Calculated properties

When monoclinic Sn6In6P2N in C2/m is calculated with PET-OMat-S (machine-learned potential), the lowest optical phonon frequency at Γ (imaginary shown as negative) is -153.0 cm-1.

When orthorhombic AlGa in Cmcm is calculated with LDA, the lowest optical phonon frequency at Γ (imaginary shown as negative) is -55.15 cm-1.

We ran PBEsol on tetragonal LaGaH4F2 in I4/mmm and found that its lowest optical phonon frequency at Γ (imaginary shown as negative) is -273.7 cm-1.

When cubic PtHg7 in Fm-3m is calculated with MACE-MPA-0 (machine-learned potential), the lowest optical phonon frequency at Γ (imaginary shown as negative) is -32.60 cm-1.

When gamma TiAl (+0.75% uniaxial deformation along [110]) is calculated with PBEsol, the lowest optical phonon frequency at Γ (imaginary shown as negative) is 268.4 cm-1.

We ran PET-OMAD-S (machine-learned potential) on triclinic In2AlGaS4 in P1 and found that its lowest optical phonon frequency at Γ (imaginary shown as negative) is 17.04 cm-1.

We ran PBEsol on rhombohedral HgZnSSe in R3m and found that its lowest optical phonon frequency at Γ (imaginary shown as negative) is 34.93 cm-1.

We ran r2SCAN on Al2PAs in P-4m2 (on the lattice of Ga2PAs) and found that its lowest optical phonon frequency at Γ (imaginary shown as negative) is 93.86 cm-1.